DFT results

According to r2SCAN+U, VPO$_4$·2H$_2$O (space group P2$_1$/c) has a shear modulus of 36.6 GPa, an elastic modulus (E) of 93.6 GPa, a Poisson's ratio of 0.28, a calculated density of 2.67 g cm⁻³, a K of 69.2 GPa and an A^U of 0.55.
According to r²SCAN, Al$_{11}$S$_{16}$ (space group P$\bar{4}$m2) has a shear modulus of 38.0 GPa, an elastic modulus (E) of 99.1 GPa, a Poisson's ratio of 0.30, a calculated density of 2.72 g cm⁻³, a K of 83.5 GPa and an A^U of 1.1.
At the r²SCAN level, SrCoIrAs$_2$ (space group I$\bar{4}$m2) shows a shear modulus of 32.0 GPa, an elastic modulus (E) of 84.4 GPa, a Poisson's ratio of 0.32, a calculated density of 8.32 g cm⁻³, a K of 75.9 GPa and an A^U of 0.66.
At the r²SCAN level, ZnSe (space group P4$_2$/mnm) shows a shear modulus of 10.8 GPa, an elastic modulus (E) of 30.5 GPa, a Poisson's ratio of 0.41, a calculated density of 5.01 g cm⁻³, a K of 56.5 GPa and an A^U of 32. As measured, ZnSe (F-43m) has a shear modulus of 28.5 GPa (polycrystal), a Young's modulus of 71 GPa (polycrystal) and a bulk modulus of 61.8 GPa. As measured, ZnSe (cubic, F-43m) has a density of 5.266 g/cm³ (300 K). As measured, ZnSe (zinc blende, F-43m) has a Poisson's ratio of 0.28.